Computed values

crystal, symmetry, case, method, remark, result
Al2Ru3Si3, P-1, "dysprosium at the ruthenium position, site 2i at 0.04 0.29 0.42", r2SCAN with HSE06 band edges, 4f levels left out, transition level above valence band (+1/0) 0.23 eV; transition level below conduction band (+1/0) 0.37 eV; transition level above valence band (0/-1) 0.30 eV; transition level below conduction band (0/-1) 0.30 eV
In3Te4, R-3m, -, r2SCAN+rVV10, -, volume 31.0 Å³/atom
Al2BiSe4, P4/nnc, "nitrogen at the selenium position, in the growth that favours it most", r2SCAN+rVV10 with HSE06 band edges, further charges may be stable, formation energy with Fermi level at valence band top (charge +1) 2.33 eV; formation energy with Fermi level at valence band top (charge -1) 3.65 eV
(110) In2Ti6N surface, I4/mmm, "Ti2In2-terminated, with Ti4N beneath and, on the other side, Ti4N-terminated, with Ti2In2 beneath", r2SCAN meta-GGA, -, mean surface energy 1.81 J/m²; mean tensile surface stress averaged over directions 1.5 N/m
(111) VPrO3 surface, P21/c, "terminated by 4 O, with O beneath", r2SCAN+U, -, surface energy 1.37 J/m2
pyrite-type PtBi2, Pa-3, -, r2SCAN+rVV10, -, nearest neighbours (Pt–Bi) 2.78 Å
wolframite NbInO4, -, vacant niobium site, r2SCAN with HSE06 band edges, further charges may be stable, zero phonon line (electron capture at charge -4) 2.17 eV; relaxation energy (electron capture at charge -4) 1.26 eV; mean phonon energy (electron capture at charge -4) 46 meV; lower bound on the Huang Rhys factor (electron capture at charge -4) 27.5; classical barrier to nonradiative capture (electron capture at charge -4) 0.17 eV; emission peak if radiative (electron capture at charge -4) 0.92 eV
TaSe2, Fmm2, -, r2SCAN+rVV10, -, nearest neighbours (Ta–Se) 2.59 Å
(001) CdMgTe2 surface, Amm2, "terminated by half a layer of Mg, with Te beneath, from the bulk band edges", r2SCAN+rVV10, -, electron affinity 4.30 eV
Sn2AlBa2, C2/m, -, r2SCAN meta-GGA, -, states at Fermi level with spin-orbit coupling 0.46 per eV per atom
AgNbP2O8, C2/m, "vacant silver site, in the growth that favours it most", r2SCAN with HSE06 band edges, further charges may be stable, formation energy with Fermi level at valence band top (charge -1) 2.27 eV
ZrCu2Te3, C2/m, niobium at the zirconium position, r2SCAN+rVV10 with HSE06 band edges, -, unpaired electrons (charge +1) 0.00; unpaired electrons (charge 0) 1
beta-Si3N4, P63/m, Ti on Si's site, HSE06 hybrid DFT, further charges may be stable, emission width at 300 K (hole capture at charge -1) 0.68 eV
Ba3AlB3O9, R-3, "boron-on-aluminum antisite defect, site 3a at 0 0 0", r2SCAN with HSE06 band edges, further charges may be stable, transition level above valence band (0/-1) 5.25 eV; transition level below conduction band (0/-1) 1.09 eV; transition level above valence band (-1/-2) 5.47 eV; transition level below conduction band (-1/-2) 0.87 eV; transition level above valence band (-2/-3) 5.95 eV; transition level below conduction band (-2/-3) 0.40 eV
FeB-type TiSi, Pnma, isolated La solute atom, r2SCAN meta-GGA, it replaces Ti; with a chemical potential of -1.54 eV for the replaced atom, heat of solution from its element 1.80 eV
SnS0.1Se0.9, Pnma, random alloy, r2SCAN+rVV10, -, mean nearest neighbour distances (Sn–S) 2.65 Å; mean nearest neighbour distances (Sn–Se) 2.77 Å
(010) antiferroelectric NaCN surface, Pmmn, "NaCN-terminated, with NaCN beneath", r2SCAN meta-GGA, -, outer atoms move out from slab middle (Na) -0.07 Å; outer atoms move out from slab middle (C) 0.12 Å; outer atoms move out from slab middle (N) -0.05 Å
YSeF, P21/m, "sulfur at the fluorine position, site 2e at 1.02 0.25 0.55", r2SCAN with HSE06 band edges, -, unpaired electrons (charge +1) 0.00; unpaired electrons (charge 0) 1; unpaired electrons (charge -1) 0.00
(110) K3BP2 surface, C2/c, "P-terminated, with K beneath, from the bulk band edges", r2SCAN+rVV10, -, electron affinity 1.83 eV
Sc2GeSe4, Fd-3m, arsenic at the germanium position, r2SCAN+rVV10 with HSE06 band edges, further charges may be stable, emission width at 300 K (electron capture at charge +1) 0.25 eV
InCdPSe, R3m, "nitrogen at the selenium position, in the growth that favours it most", r2SCAN+rVV10 with HSE06 band edges, -, formation energy with Fermi level at valence band top (charge 0) 3.03 eV; formation energy with Fermi level at valence band top (charge -1) 3.08 eV
(010) Ag2TeS3 surface, Cc, "S-terminated, with Ag and S beneath", r2SCAN meta-GGA, -, surface energy 0.32 J/m2
Ga3Cu3Te4Se2, C2, "copper-on-gallium antisite defect, site 4c at 0.21 0.99 0.47, in the growth that favours it most", r2SCAN+rVV10 with HSE06 band edges, -, formation energy with Fermi level at valence band top (charge 0) 1.08 eV; formation energy with Fermi level at valence band top (charge -1) 1.15 eV; formation energy with Fermi level at valence band top (charge -2) 1.46 eV
MgAgAsO4, I-4, "nitrogen at the oxygen position, in equilibrium with the phases into which the crystal would decompose", r2SCAN with HSE06 band edges, further charges may be stable, formation energy with Fermi level at valence band top (charge 0) 4.32 eV; formation energy with Fermi level at valence band top (charge -1) 6.65 eV